Computed values

At the r2SCAN level, N3WY in R3c (remark: without LO-TO splitting) shows an ω_max(Γ) of 984 1/cm.